First-principles data

NaErS2 (space group R-3m), phosphorus substituting for sulfur (P(S)) / r2SCAN with HSE06 band edges / ZPL of the conduction-band-to-defect transition (initial charge state 0): 2.01 eV / E_rel (e⁻ capture at q = 0): 0.53 eV / ⟨ħω⟩ (e⁻ capture, initial q = 0): 25 meV / lower limit of the Huang-Rhys parameter for electron capture at q = 0: 20.9 / classical activation energy for non-radiative electron capture by a centre of charge 0: 1.04 eV / peak photon energy emitted if electron capture by the 0 charge state is radiative: 1.48 eV
Sr5Ge2N6 (space group C2/c), vanadium substituting for germanium / r2SCAN with HSE06 band edges (remark: further charges may be stable) / ZPL energy for hole capture by the 0 charge state: 2.22 eV / relaxation energy for hole capture in charge state 0: 0.71 eV / avg. phonon energy (h⁺ capture at q = 0): 68 meV / lower-bound Huang-Rhys factor for capture of a hole by the defect with charge 0: 10.5 / classical nonradiative hole-trapping barrier (defect charge 0 before capture): 0.81 eV / photoluminescence peak energy for radiative recombination of a valence-band hole with the defect in charge state 0: 1.51 eV
Y3IrO6 (space group R-3), iridium vacancy (V(Ir)), Wyckoff site 3a, x = 0, y = 0, z = 0 / r2SCAN with HSE06 band edges (remark: further charges may be stable) / ZPL of the conduction-band-to-defect transition (initial charge state -2): 2.34 eV / E_rel (e⁻ capture at q = -2): 0.74 eV / ⟨ħω⟩ (e⁻ capture, initial q = -2): 70 meV / lower limit of the Huang-Rhys parameter for electron capture at q = -2: 10.6 / classical activation energy for non-radiative electron capture by a centre of charge -2: 0.85 eV / peak photon energy emitted if electron capture by the -2 charge state is radiative: 1.59 eV
CdGeN2 (space group I-42d), C on N's site / r2SCAN with HSE06 band edges / ZPL energy for hole capture by the -1 charge state: 1.48 eV / relaxation energy for hole capture in charge state -1: 0.36 eV / avg. phonon energy (h⁺ capture at q = -1): 53 meV / lower-bound Huang-Rhys factor for capture of a hole by the defect with charge -1: 6.7 / classical nonradiative hole-trapping barrier (defect charge -1 before capture): 0.90 eV / photoluminescence peak energy for radiative recombination of a valence-band hole with the defect in charge state -1: 1.13 eV